- fluorinated monoclinic ZrO2(-111), with 18.0 F per nm², reaction Zr(CH3)3* + F* + CH4(g) → Zr(CH3)4* + HF(g) at a top Zr atom (originally bonded to 6 F; already out on the surface, 6.4 Å from its lattice site), in a rebuilt form of the surface, 1.33 nm² cell: ωB97M-V//r²SCAN+rVV10 (remark: not checked against measurements; the surface has many rebuilt forms, and lower ones may exist; the surface is metastable, as it has a lower form) reaction energy of the ligand's uptake 3.21 eV
- the reaction cyclo[CH2CH2CH2CH2CH2CH2]* → cyclo[CH2CH2CH2CH2CH2CH]* + H* on Si/Ti-terminated C54-TiSi2(131) (axes a < b < c): r²SCAN+rVV10//rev-vdW-DF2 (remark: the same calculation in rev-vdW-DF2 missed its lab check) activation barrier from the adsorbed reactant 0.97 eV, energy of the transition state relative to the gas-phase reactant 0.10 eV
- vitreous As₂Se₃, one triplet O2 molecule, saddle point at a single cell's diffusion bottleneck, whose center is 1.57 Å from the closest atom of the guest-free glass, closest contact d(O–As) = 2.91 Å: r²SCAN+rVV10 (remark: a learned potential made the glass; the search can miss sites where the gas takes an electron or reacts; one of the path's saddles is unconfirmed, so the barrier may be too low) harmonic wavenumber of the guest with the glass held still (highest mode) 1530 cm-1, harmonic wavenumber of the guest with the glass held still (2nd highest mode) 170 cm-1, harmonic wavenumber of the guest with the glass held still (3rd highest mode) 160 cm-1, harmonic wavenumber of the guest with the glass held still (4th highest mode) 130 cm-1, harmonic wavenumber of the guest with the glass held still (5th highest mode) 110 cm-1
- hydrogen-terminated silicon (111) with one Si-H bond per top-layer atom, etch step (*Si)GeH2(OH) + HF(g) + H2O(g) → *SiH + GeH2F(OH)(g) + H2O(g) (HF breaking the last Ge-Si back bond, with H2O as the proton's relay), computational cell spanning 1.15 nm² in the surface plane: rev-vdW-DF2//r²SCAN+rVV10 (remark: not checked against measurements; the reference surface relaxed to a lower form) co-adsorption energy of both molecules before reaction (negative if bound) -0.94 eV, reaction energy (from the separated reactants to the separated products) -0.17 eV, reaction energy (from the separated reactants to the adsorbed products, before desorption) -0.65 eV, desorption energy of both gaseous products 0.48 eV
- rutile titanium(IV) oxide, Cr_Ti, M_tot = 1 μ_B at q = +1, M_tot = 2 μ_B at q = 0: HISS (remark: depends on the cell's size; such barriers missed their lab check, and real ones can be far lower) classical capture barrier from the configuration-coordinate curves (electron capture at charge +1) 0.99 eV, Marcus capture barrier (electron capture at charge +1) 1.05 eV
- zinc-blende GaAs (F-43m), Au on Ga's site, net spin 2 μB at charge 0 and 1 μB at charge -1: HSE06 hybrid DFT (remark: the spin is unsure; such values missed their lab check) relaxation energy (charge 0, from the geometry of charge -1) 0.11 eV, Huang Rhys factor (charge 0, from the geometry of charge -1) 9.2, effective phonon energy (charge 0, along the 0/-1 configuration coordinate) 11 meV, relaxation energy (charge -1, from the geometry of charge 0) 0.12 eV, Huang Rhys factor (charge -1, from the geometry of charge 0) 9.4, effective phonon energy (charge -1, along the 0/-1 configuration coordinate) 11 meV
- the reaction MoBr4* → MoBr3* + Br* on Si-terminated Mo3Si(110) precovered with 8.9 Si per nm², 1.35 nm² cell: harmonic transition-state theory on r²SCAN+rVV10//rev-vdW-DF2 (remark: the same calculation in rev-vdW-DF2 missed its lab check on clean surfaces' barriers; an adsorbed state may be short-lived; the saddle has no imaginary mode on a rigid slab; may be too fast, as any rise to the separated fragments isn't counted) log10 of the forward rate constant in s⁻¹ (200 °C) 11.9, log10 of the forward rate constant in s⁻¹ (300 °C) 12.0, log10 of the forward rate constant in s⁻¹ (400 °C) 12.0
- amorphous In-Ga-Zn oxide (In:Ga:Zn = 1:4:1), O atom (bonded to 2 Ga and 1 Zn; 3.61 Å from the defect) at interstitial H (charge -1; as H on metal; nearest metals Ga at 1.6 Å, Ga at 2.1 Å, In at 3.1 Å, Ga at 3.3 Å and Ga at 3.4 Å): r2SCAN meta-GGA (remark: not checked against measurements; a learned potential made the glass; usually not the lowest form at this charge; includes a lasting rearrangement of the glass; without the cell's charged background, about 0.2 eV higher per unit of positive charge; with the core hole its sign may differ) initial-state O 1s binding-energy shift (relative to its element's mean in the defect-free film) 0.48 eV, initial-state O 1s binding-energy shift (relative to the same atom without the defect) 0.10 eV
- rock-salt Al₀.₇₅Sc₀.₂₅N co-doped with 8.33 at.% Mg and 8.33 at.% Zr (cation basis), fully relaxed, single Al₂₈Sc₁₂Zr₄Mg₄N₄₈ SQS: HSE06 on r²SCAN+rVV10 geometries (remark: this method missed its lab check) computed band gap (counting any defect levels) 2.24 eV
- monoclinic hafnium(IV) oxide, La_Hf–Sn_Hf complex, global-minimum configuration found for each charge state: r2SCAN meta-GGA (remark: the supercell may bias an open shell's anisotropy; not checked against measurements) slope of the formation energy with tensile biaxial strain in the (001) plane (charge 0) -207 meV/%, slope of the formation energy with tensile strain under uniaxial stress along [100] (charge 0) -64 meV/%
- a-Ta₂O₅ surface, OH coverage 4.7 nm⁻², reaction O-Ta(NMe2)4* + H2O → O-Ta(NMe2)3(OH)* + HNMe2 (co-reactant's ligand exchange; following O-H* + Ta(NMe2)5 → O-Ta(NMe2)4* + HNMe2; the grafted Ta is bonded to one O and one OH of the surface), cell cross-section 1.27 nm² parallel to the surface: ωB97M-V//r²SCAN+rVV10 (remark: not checked against measurements; one patch of a glass that a learned potential made) adsorption energy before reaction (negative if bound) -0.12 eV, reaction energy (from the separated reactants to the separated products) 0.11 eV, reaction energy (from the separated reactants to the separated products, at the best site found) -0.72 eV, reaction energy (from the separated reactants to the adsorbed products, before desorption) -0.92 eV, desorption energy of the gaseous product 1.03 eV
- elementary step Rh(CH₂CHCH₂)₃* → Rh(CH₂CHCH₂)₂* + CH₂CHCH₂* over Rh(211) in the presence of 7.3 preadsorbed CO species per nm², 1.78 nm² of surface per periodic cell: optB88-vdW//rev-vdW-DF2 (remark: the same calculation in rev-vdW-DF2 missed its lab check on clean surfaces' barriers; any barrier to entering the layer is left out) energy of the transition state relative to the gas-phase reactant -2.48 eV
- Si0.5Ge0.5(100)-(2×1), with one H on each dimer atom, etch step (*Ge)2(*SiH)Ge• + HBr(g) → (*Ge)2(*SiH)GeBr + H(g) (the dangling bond taking Br from HBr), 1.22 nm² cell: HSE06-D3(BJ)//r²SCAN+rVV10 with a CCSD(T) cluster correction (remark: this method missed its lab check on barriers; a lower path may exist; no saddle was found; one random arrangement of the alloy; semilocal DFT tends to lower or remove radicals' barriers) activation barrier (from the adsorbed state) 0.75 eV
- shorted FeCAP made of (001)-oriented Pca21 Hf₀.₅Zr₀.₅O₂ and (111)-oriented, tantalum-terminated TaN electrodes, 8 cation planes thick, ordered alloy, rock-salt TaN strained to fit the film, abrupt single-domain model, polarization counted from cubic fluorite, with 1/2 O removed and 1/2 F added for each outermost cation at its top interface, polarized toward the top interface: PBEsol on r²SCAN+rVV10 geometries (remark: not checked against measurements; an electrode reconstructed; an electrode reconstructed in the reference capacitor) shift of the top interface's electron barrier from the stoichiometric interface's -0.27 eV
- CuAu-I AlGaAs₂, Ptᵢ, ordered alloy, under the most favorable growth conditions for the defect, Δμ_Pt = -1.24 eV relative to the elemental phase: r²SCAN with HSE06 band edges (remark: a lower state may be missing; not checked against measurements) formation energy with Fermi level at valence band top (charge +1) 2.51 eV, formation energy with Fermi level at valence band top (charge 0) 2.78 eV, formation energy with Fermi level at valence band top (charge -1) 4.83 eV, formation energy with Fermi level at valence band top (charge -2) 6.56 eV, formation energy with Fermi level in mid gap 2.78 eV
- Ru at the Sc site in the (111)-oriented Al₃Sc/TiN coincidence-lattice interface with N-terminated TiN, area per solute 0.87 nm², supercell with 1:4 surface cells, rotation angle 0°, in-plane strains in TiN of -3.4% and -3.4%: DFT (PBEsol) (remark: the same calculation in r2SCAN missed its lab check; an idealized interface, with no sites tried inside the TiN; the conductor would break within itself first) Rice-Wang change in the work of separation per solute atom (negative if embrittling) (solute on the Al3Sc fracture surface) -0.80 eV
- m-zirconium(IV) oxide, Ag_Zr, total magnetic moment 1 μB for q = +2 and 0 μB for q = +1, metastable configuration at q = +1: HISS (remark: the same atoms are lower as another defect; such values missed their lab check) vertical emission energy if radiative (electron capture at charge +2) 3.96 eV
- a parallel bilayer of GaSe-type AlS on HfS2 sliding from AbC AbbA to AbC BccB stacking, sites lettered from the bottom, anions in capitals, strained to a common lattice: optB86b-vdW (remark: not checked against measurements) lattice constant 3.586 Å, change in the electrostatic potential step (vacuum above minus below) -57.6 mV, switchable 2D polarization (half the magnitude of the change in the vertical dipole per area) 0.255 pC/m, peak interlayer shear stress (out of AbC AbbA stacking) 388 MPa
- amorphous ternary oxide containing indium and gallium in a mole ratio of 1 to 2, O atom (bonded to 2 In and 1 Ga at 1.95 to 2.15 Å), defect-free, melt-quenched sample 4: r2SCAN meta-GGA (remark: such values missed their lab check; a learned potential made the glass) quadrupole coupling C_Q of ¹⁷O 5.46 MHz, field-gradient asymmetry η 0.29
- aqueous reaction Zn(OH)(H₂O)₂-OZn(OH)(H₂O)₂ + H₂SO₄ (Zn-O scission, cluster model of In, Ga, Zn or Sn oxide, e.g. IGZO, ITO), via initial addition of the incoming ligand to the metal, 1 M etchant as a preformed complex, 3 added explicit waters: ωB97M-V/SMD//B3LYP-D4 (remark: this method missed its lab check; the change with temperature is unreliable; the metal has fewer neighbors than in many solids, so may react far more easily than its film; the metal may hold too few waters; ωB97M-V's barriers on metals are below measured ones; forms with a further bridge, which can be much lower, were left out) Gibbs energy barrier at 80 °C (largest rise from the reactants or any minimum reached first) 35.0 kJ/mol, log10 of the Eyring rate per bond in s⁻¹ (80 °C, 1 mol/L of preassociated etchant) 7.7
- Cl on the Ru site at the coincidence interface between RuAl(110) and O-terminated α-quartz SiO2(0001), area per solute 1.26 nm², supercell with 10:6 surface cells, rotation angle 0°, in-plane strains in SiO2 of 1.1% and -1%: RPBE (remark: the same calculation in r2SCAN missed its lab check; an idealized interface, with no sites tried inside the SiO2; the partner has distorted; the host has moments that may be an artifact; the interface was relaxed in a higher electronic state; the conductor would break within itself first; the fracture surfaces are metastable; the bare oxygen-rich face may have a lower form) Rice-Wang change in the work of separation per solute atom (negative if embrittling) (solute on the RuAl fracture surface) -0.25 eV
- N(Si)2 dangling-bond defect near the interfaces of Si₃N₄ with the polar faces of Al₀.₂₅Ga₀.₇₅N, 2.4 Å into the amorphous Si3N4 from interface 2, the N face, (000-1), of Al0.25Ga0.75N against Si3N4, total charge 0, reaction: N• + H2 → N-H + H: LC-ωPBE (remark: one path at one site in one model; not checked against measurements) reaction energy from separated reactants to separated products 0.16 eV
- gallium mononitride, B_Ga–Mn_Ga complex, charge +1, C1 symmetry, local vibrational mode: the 7th highest of 10, mostly of atoms other than the defect's B, in a phonon gap: r2SCAN meta-GGA (remark: its lab check passed, but had no case like this) harmonic wavenumber 493 cm-1, harmonic wavenumber (¹⁰B in place of ¹¹B at the defect's B) 494 cm-1, harmonic wavenumber (¹⁵N in place of ¹⁴N at a nearby N) 487 cm-1
- oxygen vacancy with incorporated nitrogen near the interface between amorphous HfO₂ and the amorphous InGaZn₄O₇ beneath it, 2.7 angstroms inside the InGaZn₄O₇ (amorphous) from interface 1: HSE06 hybrid DFT (remark: one site in one model; the passivant doesn't stay bonded at the defect; its depth differs with its charge) net spin moment (charge state +5) 0.00 μB, length of the N atom's shortest bond, to O (charge state +5) 1.216 Å, intrinsic atomic orbital (IAO) charge of the N atom (charge state +5) 0.32 e
- amorphous ternary oxide containing gallium and zinc in a mole ratio of 1 to 2, Zn atom (bonded to 4 O; 3.91 Å from the defect) at interstitial H (charge -1; as H on metal; nearest metals Ga at 1.6 Å, Ga at 2.4 Å, Zn at 3.0 Å, Zn at 3.2 Å and Zn at 3.3 Å): LAK on r²SCAN geometries (remark: such values missed their lab check; a learned potential made the glass; usually not the lowest form at this charge; includes a lasting rearrangement of the glass) quadrupole coupling C_Q of ⁶⁷Zn 20.1 MHz
- amorphous Ga-Zn oxide (Ga:Zn = 5:1), O atom (bonded to 3 Ga; 3.16 Å from the defect) at an O vacancy holding one H (charge -1; as H on metal; the missing O was bonded to 2 Ga and 1 Zn; nearest metals Ga at 1.6 Å, Ga at 1.6 Å, Zn at 2.3 Å, Ga at 2.9 Å and Ga at 3.1 Å): LAK on r²SCAN geometries (remark: such values missed their lab check; a learned potential made the glass; metals trap two of the electrons) quadrupole coupling C_Q of ¹⁷O 4.90 MHz
- cleavage of SiH₃Cl* into SiH₃* and Cl* on the (100) face of Co/Si-terminated CoSi predosed with 0.6 iPr-dad per square nanometre, 1.56 nm² cell, iPr-dad: 1,4-diisopropyl-1,4-diazabutadiene: harmonic transition-state theory on optB88-vdW//rev-vdW-DF2 (remark: the same calculation in rev-vdW-DF2 missed its lab check on clean surfaces' barriers) log10 of the backward rate constant in s⁻¹ (300 °C, per site at unit coverages) 7.5, log10 of the reaction probability per collision from the gas (300 °C, if the layer doesn't block it) 0.0
- the gas-phase dissociation VCl3(OSiMe3)⁺ → VCl2(OSiMe3) + Cl⁺: ωB97M-V//ωB97X-D3(BJ) (remark: not checked against measurements) dissociation energy at 0 K 7.49 eV
- unsupported (1̄11) nanosheet comprising 6 cationic layers of m-Hf₀.₅Zr₀.₅O₂ (P21/c), Hf and Zr in alternate planes, bare, doped with 1 Y for Hf and 1 interstitial H per 44 Å² cell, dopants in the outermost cation layer: r²SCAN+rVV10 (remark: not checked against measurements) solution energy (taking up bixbyite Y2O3 and H2O and giving off monoclinic HfO2) -1.725 eV per Y, change on doping in the vacuum-level step (face near the dopants minus far face) -0.93 eV
- amorphous indium zinc oxide (1:5 In:Zn) with one O replaced by F, on a fourfold-coordinated O site with Zn neighbors at 1.96, 1.99, 2.01 and 2.09 Å in the defect-free host: DD-PBE0 (remark: a learned potential made the glass; not checked against measurements; one site in one model; includes a lasting rearrangement of the glass) reaction energy of filling the O vacancy (negative if favourable) (from ½F2, charge 0 when empty and +1 when filled, Fermi level at the conduction band minimum) -4.87 eV, reaction energy of filling the O vacancy (negative if favourable) (from ½F2, charge +2 when empty and +1 when filled, Fermi level at the conduction band minimum) -4.90 eV
- OH-terminated SiO₂(101) (α-cristobalite, single silanols, 4.9 OH nm⁻²), etch step (*O)SiF3 + HF(g) + NH3(g) → *OH + NH3(g) + SiF4(g) (HF breaking the last Si-O back bond, with NH3 as the proton's relay), computational cell spanning 1.63 nm² in the surface plane: HSE06-D3(BJ)//r²SCAN+rVV10 computed gap of the thin slab with its surface states (before the step) 7.75 eV, highest occupied level of the slab (before the step, relative to vacuum) -9.20 eV, lowest unoccupied level of the slab (before the step, relative to vacuum) -1.45 eV, computed gap of the thin slab with its surface states (after the step, with any gaseous product gone) 7.58 eV, highest occupied level of the slab (after the step, with any gaseous product gone, relative to vacuum) -8.91 eV, lowest unoccupied level of the slab (after the step, with any gaseous product gone, relative to vacuum) -1.33 eV
- gaseous SbHBr2, name: dibromohydridoantimony: binary-encounter-Bethe (BEB) theory on G0W0 levels//ωB97X-D3(BJ) (remark: this method missed its lab check) peak total electron-impact ionization cross section 13.9 Å²